When the reaction Si-C + HBr → Si-Br + H-C of one molecule with one Si-C bond in hydrogenated amorphous silicon carbonitride (SiCN:H) with 39% H (modelled as Si36N22C28H54) (at one 1.89 Å bond picked for a low transition state, with the attacked Si bonded to 1 H, 2 N and 1 C, and the leaving C to 1 H and 3 Si at angles of 99°, 112° and 124° to the bond) is calculated with transition-state theory on r2SCAN+rVV10 (remark: not checked against measurements; the glass is a bond-switching model; the highest of 2 saddles; no tunnelling or back reaction), the log10 prefactor (s⁻¹, incl. ZPE term, 25 °C) is 13.7, the decadic logarithm of the rate coefficient in s⁻¹ for a molecule in the site neighbouring the bond at 400 °C is 5.5, the log₁₀ k_eff (effective rate per bond in s⁻¹, equilibrium with 1 bar gas, 400 °C) is 1.9, the log10 prefactor (s⁻¹, incl. ZPE term, 400 °C) is 13.0, the decadic logarithm of the rate coefficient in s⁻¹ for a molecule in the site neighbouring the bond at 900 °C is 8.5 and the log₁₀ k_eff (effective rate per bond in s⁻¹, equilibrium with 1 bar gas, 900 °C) is 3.7.

When the reaction Si-O + NH3 → Si-NH2 + H-O of one molecule with one Si-O bond in amorphous carbon-doped silicon oxide (SiCOH) with a methyl/Si molar ratio of two thirds (represented by Si27C18O45H54) (one typical bond, r = 1.63 Å, θ(Si–O–Si) = 148°, nearest neighbors of attacked Si: 3 O and 1 C, of leaving O: 2 Si) is calculated with transition-state theory on r2SCAN+rVV10 (remark: not checked against measurements; the glass is a bond-switching model; rough, as the saddle's unstable mode wasn't resolved; no tunnelling or back reaction), the log10 prefactor (s⁻¹, incl. ZPE term, 900 °C) is 11.3.

We ran transition-state theory on r2SCAN+rVV10 on the reaction Si-CH3 + H2O → Si-OH + CH4 of one molecule with one Si-CH3 bond in non-crystalline SiC hydrogenated to 42 at.% H (cell formula Si40C44H60) (at one 1.89 Å bond picked for a low product, with the attacked Si bonded to 3 C and 1 Si, and the leaving C to 3 H and 1 Si at angles of 107°, 107° and 119° to the bond) (remark: not checked against measurements; the glass is a bond-switching model; no tunnelling or back reaction) and found that its log10 prefactor (s⁻¹, incl. ZPE term, 25 °C) is 15.5, its decadic logarithm of the rate coefficient in s⁻¹ for a molecule in the site neighbouring the bond at 400 °C is 3.6, its log₁₀ k_eff (effective rate per bond in s⁻¹, equilibrium with 1 bar gas, 400 °C) is -8.2, its log10 prefactor (s⁻¹, incl. ZPE term, 400 °C) is 14.2, its decadic logarithm of the rate coefficient in s⁻¹ for a molecule in the site neighbouring the bond at 900 °C is 7.8 and its log₁₀ k_eff (effective rate per bond in s⁻¹, equilibrium with 1 bar gas, 900 °C) is -2.2.